PBEsol run on ordered Cd0.5Zn0.5O [No. 156], (0001) plane strained biaxially by -1.5%, remaining dimensions unchanged finished: strain-induced change in total energy = 5.128 meV per atom, average in-plane stress (tensile positive) = -3.772 GPa